## GaN (0001) covered by CuAl₂
DFT (r2SCAN) results
interface energy per unit area: -0.75 J/m²

## SnTe (100) with a RbCaF₃ (100) overlayer
r2SCAN+rVV10 results
work of interfacial separation: 0.36 J/m²
shortest interfacial contact distance: 3.26 Å
interface dipole Δ: -0.30 eV

## Pm-3m NiAl(110) on Pnma LaYO3(001)
r2SCAN+rVV10 results
remark: this method failed a lab check: work of separation
work of interfacial separation: 1.50 J/m²

## Si0.25Ge0.75/Ge on Si0.25Ge0.75(110)
HSE06 + spin-orbit coupling results
CBO (Ge − Si₀.₂₅Ge₀.₇₅): -0.039 eV
VBO (Si₀.₂₅Ge₀.₇₅ − Ge): -0.258 eV
calculated band gap of Si₀.₂₅Ge₀.₇₅: 0.943 eV
calculated band gap of Ge: 0.646 eV